According to PET-OMat-S (machine-learned potential), Ni3Au2Ga [Cmmm, no. 65] has an arithmetic mean of the Voigt and Reuss shear moduli of 45.46 GPa, an isotropic Young's modulus in the Voigt–Reuss–Hill (VRH) scheme of 124.6 GPa, a polycrystalline Poisson's ratio ν (Hill average) of 0.370, a polycrystalline longitudinal sound velocity of 4.124 km/s, a speed of sound (shear waves, polycrystal) of 1.873 km/s and a Debye temperature from elastic constants of 263.0 K.
At the MACE-MPA-0 (machine-learned potential) level, Ta2TiO6 [Cm] shows an arithmetic mean of the Voigt and Reuss shear moduli of 75.53 GPa, an isotropic Young's modulus in the Voigt–Reuss–Hill (VRH) scheme of 202.2 GPa, an energy relative to the C2/m ordering with 67% unlike pairs of -4.098 meV atom⁻¹, a polycrystalline Poisson's ratio ν (Hill average) of 0.339, a polycrystalline longitudinal sound velocity of 6.227 km/s and a speed of sound (shear waves, polycrystal) of 3.076 km/s.
At the PET-MAD-S 1.6 (machine-learned potential) level, NaRa2ReO6 [Fm-3m, no. 225] shows an arithmetic mean of the Voigt and Reuss shear moduli of 51.34 GPa, an isotropic Young's modulus in the Voigt–Reuss–Hill (VRH) scheme of 117.9 GPa, an elastic stiffness constant C11 of 133.4 GPa, an elastic stiffness constant C12 of 16.98 GPa, an elastic stiffness constant C44 of 47.21 GPa and a polycrystalline Poisson's ratio ν (Hill average) of 0.148.
According to MACE-MPA-0 (machine-learned potential), Zr3NbAl2C2 [P3m1] has an arithmetic mean of the Voigt and Reuss shear moduli of 81.85 GPa, an isotropic Young's modulus in the Voigt–Reuss–Hill (VRH) scheme of 204.8 GPa, an elastic stiffness constant C11 of 237.3 GPa, an elastic stiffness constant C12 of 84.50 GPa, an elastic stiffness constant C13 of 84.91 GPa and an elastic stiffness constant C33 of 250.5 GPa.
According to SevenNet-l3i5 (machine-learned potential), LaZrC2 [R-3m, no. 166] has an arithmetic mean of the Voigt and Reuss shear moduli of 67.50 GPa, an isotropic Young's modulus in the Voigt–Reuss–Hill (VRH) scheme of 177.3 GPa, an elastic stiffness constant C11 of 242.6 GPa, an elastic stiffness constant C12 of 90.98 GPa, an elastic stiffness constant C13 of 120.8 GPa and an elastic stiffness constant C33 of 291.4 GPa.
At the SevenNet-0 (machine-learned potential) level, NaScTe2 [P63/mmc, no. 194] shows an arithmetic mean of the Voigt and Reuss shear moduli of 12.36 GPa, an isotropic Young's modulus in the Voigt–Reuss–Hill (VRH) scheme of 32.73 GPa, an elastic stiffness constant C11 of 50.76 GPa, an elastic stiffness constant C12 of 20.95 GPa, an elastic stiffness constant C13 of 20.57 GPa and an elastic stiffness constant C33 of 52.83 GPa.
At the PET-OMAD-S (machine-learned potential) level, CsAgCdS2 [P2/c, no. 13] shows an arithmetic mean of the Voigt and Reuss shear moduli of 8.55 GPa, an isotropic Young's modulus in the Voigt–Reuss–Hill (VRH) scheme of 22.47 GPa, a polycrystalline Poisson's ratio ν (Hill average) of 0.314, a polycrystalline longitudinal sound velocity of 2.491 km/s, a speed of sound (shear waves, polycrystal) of 1.298 km/s and a Debye temperature from elastic constants of 143.6 K.
According to r2SCAN, LiAgAl2Se4 [I-4] (on the lattice of LiAgGa2Se4) has an arithmetic mean of the Voigt and Reuss shear moduli of 19.50 GPa, an isotropic Young's modulus in the Voigt–Reuss–Hill (VRH) scheme of 51.34 GPa, an elastic stiffness constant C11 of 64.89 GPa, an elastic stiffness constant C12 of 34.45 GPa and an elastic stiffness constant C13 of 39.91 GPa.
At the SevenNet-0 (machine-learned potential) level, Cs2MoI6 [P-3m1] shows an arithmetic mean of the Voigt and Reuss shear moduli of 2.36 GPa, an isotropic Young's modulus in the Voigt–Reuss–Hill (VRH) scheme of 6.36 GPa, an elastic stiffness constant C11 of 14.03 GPa, an elastic stiffness constant C12 of 6.61 GPa, an elastic stiffness constant C13 of 3.59 GPa and an elastic stiffness constant C33 of 9.31 GPa.
According to SevenNet-l3i5 (machine-learned potential), MnRuP [P-62m, no. 189] (remark: not the ground state) has an arithmetic mean of the Voigt and Reuss shear moduli of 70.43 GPa, an isotropic Young's modulus in the Voigt–Reuss–Hill (VRH) scheme of 186.1 GPa, an elastic stiffness constant C11 of 280.1 GPa, an elastic stiffness constant C12 of 140.2 GPa, an elastic stiffness constant C13 of 126.1 GPa and an elastic stiffness constant C33 of 226.6 GPa.
At the MACE-MPA-0 (machine-learned potential) level, SrMg2Zn6 [Immm, no. 71] shows an arithmetic mean of the Voigt and Reuss shear moduli of 17.62 GPa, an isotropic Young's modulus in the Voigt–Reuss–Hill (VRH) scheme of 45.60 GPa, a polycrystalline Poisson's ratio ν (Hill average) of 0.294, a polycrystalline longitudinal sound velocity of 3.609 km/s, a speed of sound (shear waves, polycrystal) of 1.950 km/s and a Debye temperature from elastic constants of 234.7 K.
According to PET-OMat-S (machine-learned potential), HgSnAs [C2, no. 5] has an arithmetic mean of the Voigt and Reuss shear moduli of 7.24 GPa, an isotropic Young's modulus in the Voigt–Reuss–Hill (VRH) scheme of 20.05 GPa, a polycrystalline Poisson's ratio ν (Hill average) of 0.385, a polycrystalline longitudinal sound velocity of 2.255 km/s, a speed of sound (shear waves, polycrystal) of 0.976 km/s and a Debye temperature from elastic constants of 107.2 K.
At the PBEsol level, KBa2O6Br [R-3, no. 148] shows an arithmetic mean of the Voigt and Reuss shear moduli of 23.17 GPa, an isotropic Young's modulus in the Voigt–Reuss–Hill (VRH) scheme of 63.29 GPa, an elastic stiffness constant C11 of 97.91 GPa, an elastic stiffness constant C12 of 60.77 GPa and an elastic stiffness constant C13 of 68.22 GPa.
According to PET-OMat-S (machine-learned potential), gallium orthotantalate [C2/m, no. 12] has an arithmetic mean of the Voigt and Reuss shear moduli of 63.13 GPa, an isotropic Young's modulus in the Voigt–Reuss–Hill (VRH) scheme of 168.8 GPa, a polycrystalline Poisson's ratio ν (Hill average) of 0.337, a polycrystalline longitudinal sound velocity of 6.166 km/s, a speed of sound (shear waves, polycrystal) of 3.057 km/s and a Debye temperature from elastic constants of 435.6 K.
According to PBEsol, SrCaOsH6 [F-43m] has an arithmetic mean of the Voigt and Reuss shear moduli of 36.24 GPa, an isotropic Young's modulus in the Voigt–Reuss–Hill (VRH) scheme of 90.01 GPa, an elastic stiffness constant C11 of 117.8 GPa, an elastic stiffness constant C12 of 28.32 GPa and an elastic stiffness constant C44 of 31.46 GPa.
At the PBEsol level, ordered Mg0.5Cd0.5TlF3 [P4/mmm, no. 123] shows an arithmetic mean of the Voigt and Reuss shear moduli of 25.50 GPa, an isotropic Young's modulus in the Voigt–Reuss–Hill (VRH) scheme of 68.35 GPa, an elastic stiffness constant C11 of 123.9 GPa, an elastic stiffness constant C12 of 47.47 GPa and an elastic stiffness constant C13 of 44.77 GPa.